First-principles data

Formula; Symmetry; Case; Theory; Remark; Result; observed
orthorhombic copper germanium selenide; -; bromine replacing selenium (next to 2 Cu and 2 Ge), 1-in-15 replacement; HISS; doubtful: a missing or small moment may come from starting with too little spin, or none; electronic density of states near the Fermi level (within about 0.4 eV) 0.143 states/eV per atom; -
Y2Cu2O5; C2/m; -; LDA; -; electronic density of states near the Fermi level (within about 0.2 eV) 0.294 states/eV per atom; -
PdRa2O3; Immm; neutral oxygen vacancy (next to 2 Pd), periodic cell with 30 atoms; HISS; -; "computed largest energy gap near the Fermi level 1.113 eV; computed HOMO-LUMO gap 1.095 eV"; -
Co3Ru2(100); C2/m; film thickness 7.2 Å; r²SCAN; -; net spin moment 1.69 μB per atom; -
ZnLi2SiSeSTe2; P1; -; r²SCAN; -; "transverse acoustic velocity vT in polycrystalline form 2.102 km s⁻¹; elastic Debye temperature θD 240.8 K"; -
Zn2CdSe3(10-10); P31m; film thickness 18.4 Å; HSE; -; computed direct band gap 2.308 eV; -
Pt6Ca3B2Si; C2/m; -; HSE; -; electronic density of states near the Fermi level (within about 0.4 eV) 0.273 states/eV per atom; -
Zn7Ta; Fm-3m; -; HSE03; -; electronic density of states near the Fermi level (within about 0.4 eV) 0.261 states/eV per atom; -
Au5Hf(100); C2/m; film thickness 8.8 Å; BEEF-vdW; -; electron work function 5.08 eV; -
Sn5Cd4GeO16; P-1; neutral oxygen vacancy (site 8 of 8), 26-atom supercell, elemental reference states; LDA; doubtful: it includes the strain energy of another functional's geometry; E_form 3.18 eV; -
La3FeAl3Si2; P-62m; -; PBEsol+DMFT; -; "largest local d moment surviving at long times in the paramagnet 0.873 μ_B; maximum instantaneous local moment of a d shell 1.973 μ_B; quasiparticle mass enhancement 1.524"; -
Al2Si2S3O3; P1; -; GGA-PBEsol; -; "transverse acoustic velocity vT in polycrystalline form 4.316 km s⁻¹; elastic Debye temperature θD 588.8 K"; -
CsAlH2; Cmcm; (100) surface, 8.9 Å film; r²SCAN+SOC; doubtful: it includes the strain energy of another functional's geometry; specific surface energy 0.36 J/m²; -
Bi3InSSeTe4; Cm; -; r²SCAN+D3(BJ); -; ΔEf -0.33 eV per atom; -
9M-barium iridate; -; cobalt replacing iridium (site 2 of 4), 1-in-6 replacement; HSEsol; -; "cell spin magnetic moment 4 μ_B; largest on-site spin moment 0.824 μ_B"; -
Y2SSeH2; P-3m1; neutral selenium vacancy, periodic cell with 24 atoms; r²SCAN; -; "computed largest energy gap near the Fermi level 1.160 eV; computed HOMO-LUMO gap 0.869 eV"; -
V4AgAuS8; Cm; -; PET-MAD-S 1.6 (machine-learned potential); -; V/N 19.2 Å^3/atom; -
chalcopyrite cadmium tin arsenide; -; -; r²SCAN0; doubtful; "computed largest energy gap near the Fermi level 1.021 eV; computed HOMO-LUMO gap 1.021 eV"; band gap 0.26 eV (chalcopyrite)
Co6W3Ta; P1; -; PET-OMat-S (machine-learned potential); -; "transverse acoustic velocity vT in polycrystalline form 2.209 km s⁻¹; elastic Debye temperature θD 316.9 K"; -
PrAu2Si2; I4/mmm; -; r²SCAN; doubtful: it includes the strain energy of another functional's geometry; ΔEf -0.71 eV per atom; -
HfZr3VN5; I4mm; (110) surface, 9.0 Å film; HSE12s; "not the ground state; doubtful: this k-mesh is coarse for a metal"; electron work function 1.80 eV; -
MnSr2O3F(100); P4/nmm; film thickness 5.7 Å; HSE; "not the ground state; doubtful"; computed VBM–CBM gap 1.00 eV; -
AlRu4Ta2Ti(11-20); R-3m; film thickness 6.5 Å; GGA-PBEsol; -; electron work function 4.74 eV; -
CaMgRu2O6; P312; -; LDA; "not the ground state; doubtful"; ΔEf -2.01 eV per atom; -
Cu8Ge; I4/mmm; (100) surface, 7.6 Å film; LDA; -; electron work function 4.87 eV; -
Pb2SrO2Cl2; C2/m; 2D sheet, 3L; HISS; -; E_vac − E_VBM 6.98 eV; -
VTi2WC4(010); C2/m; film thickness 4.5 Å; PET-OMAD-S (machine-learned potential); -; specific surface energy 3.56 J/m²; -
Zr4GaSnN2; P-6m2; neutral Ga-on-Zr antisite (site 1 of 2), 32-atom cell, from the pure elements; HSE; doubtful: it includes the strain energy of another functional's geometry; E_form 3.76 eV; -
Al2Ga3P3Sb2(11-20); R3m; film thickness 8.1 Å; GGA-PBEsol; -; E_vac − E_VBM 5.02 eV; -
Ta4W3Mo4; C2/m; (110) surface, 4.4 Å film; r²SCAN; -; specific surface energy 3.11 J/m²; -
Ni11AsSi4; P4/mmm; intermediate pair; LDA; doubtful: it includes the strain energy of another functional's geometry; pair interaction energy E_int (negative values indicate attraction) 0.287 eV; -
NiTaSrAs2; F222; -; GGA-PBEsol; -; incompressibility 80 GPa; -